We ran r2SCAN+rVV10 on Pnma ThS₂(100)/Fm3̄m MgO(100), coincidence cell 2 and found that its work of separation (WoS) is 0.299 J/m^2, its smallest cross-interface atomic separation is 2.71 Å and its dipole-induced potential shift at the interface is 0.0933 eV.
We ran r2SCAN+rVV10 on Sn(100)/CaSnO₃(001) (remark: this method failed a lab check: a work of adhesion's change between two substrates) and found that its interfacial cleavage energy is 1.05 J/m^2, its work of adhesion (limited to the metal's work of cohesion) is 1.05 J/m^2 and its contact angle is 39.5 degrees.
When Pm3̄m ScRh₃(111)/I4₁22 CdAs₂(100) is calculated with r2SCAN+rVV10 (remark: this method failed a lab check: work of separation), the work of separation (WoS) is 2.76 J/m^2.
We ran r2SCAN+rVV10 on Pm3̄m ThRh₃(100)/Fm3̄m TaN(100), coincidence cell 2 and found that its work of separation (WoS) is 4.08 J/m^2, its smallest cross-interface atomic separation is 2.30 Å and its work function difference (film minus the substrate) is 1.81 eV.
We ran r2SCAN+rVV10 on P6₃/mmc NiSb(101̄0)/Fddd RuAl₂(101) (remark: this method failed a lab check: work of separation) and found that its work of separation (WoS) is 1.81 J/m^2.
When P6₃/mmc WB₂(0001)/I4̄2m Cu₂CdSnTe₄(001) is calculated with r2SCAN+rVV10 (remark: this method failed a lab check: work of separation), the work of separation (WoS) is 2.46 J/m^2.
When Pm-3m Sr3BiN(110) on Pm-3m BaSnO3(110) is calculated with r2SCAN+rVV10, the work of separation (WoS) is 1.23 J/m^2, the smallest cross-interface atomic separation is 2.45 Å and the dipole-induced potential shift at the interface is -2.56 eV.
We ran r2SCAN+rVV10 on P4/mmm FePt(001)/Fm3̄m Cu(100) and found that its work of separation (WoS) is 3.72 J/m^2, its smallest cross-interface atomic separation is 2.39 Å and its work function difference (film minus the substrate) is -0.222 eV.
When Fm3̄m Be₂C(111)/Pnma LaYO₃(110) is calculated with r2SCAN+rVV10, the work of separation (WoS) is 1.23 J/m^2, the smallest cross-interface atomic separation is 1.60 Å and the dipole-induced potential shift at the interface is 1.98 eV.
We ran r2SCAN+rVV10 on I23 Bi12GeO20(110) on Ia-3 Dy2O3(110) and found that its work of separation (WoS) is 1.27 J/m^2, its smallest cross-interface atomic separation is 2.18 Å and its dipole-induced potential shift at the interface is 0.938 eV.
We ran r2SCAN+rVV10 on Pm3̄m LaZn(111)/Pnma Cr₃C(010) and found that its work of separation (WoS) is 3.77 J/m^2, its smallest cross-interface atomic separation is 2.40 Å and its work function difference (film minus the substrate) is -1.14 eV.
When In(101)/C-terminated W₂C(110) is calculated with r2SCAN+rVV10, the interfacial cleavage energy is 1.86 J/m^2, the work of adhesion (limited to the metal's work of cohesion) is 1.03 J/m^2, the contact angle is 0 degrees and the separation between the metal and substrate slabs is 2.19 Å.